Computed values

1. orthorhombic ZnGaF5 (space group Immm, orthorhombic), ε_[100] = -1.5%, uniaxial: PBEsol+D3(BJ) (remark: doubtful) hole mass (harmonic mean over directions) 1.792 m_e
2. C6H12N2O4Sn (space group C2/c): optB88-vdW (remark: doubtful) hole mass (harmonic mean over directions) 4.609 m_e
3. tetragonal O (oxygen) (space group P42/mnm, tetragonal): rVV10 hole mass (harmonic mean over directions) 6.490 m_e, largest spin moment on one atom 0.644 μB
4. orthorhombic BeCd2SeTe2 (space group Imm2, orthorhombic), cell parameters taken from BeZn2SeTe2: mBJ (remark: doubtful) hole mass (harmonic mean over directions) 0.366 m_e